{"compound": "Mg2SiS4", "space_group": "I-42m", "method": "r2SCAN+SOC", "r2SCAN gap with the coupling [eV]": 4.13}
{"compound": "B2Cs3O6Y", "space_group": "No. 164", "method": "r2SCAN+SOC", "r2SCAN gap with the coupling [eV]": 3.35}
{"compound": "Br4SnSr", "space_group": "No. 12", "method": "r2SCAN+SOC", "r2SCAN gap with the coupling [eV]": 2.65}
{"compound": "Br4Cs2O2U", "space_group": "No. 14", "method": "r2SCAN+SOC", "r2SCAN gap with the coupling [eV]": 1.95}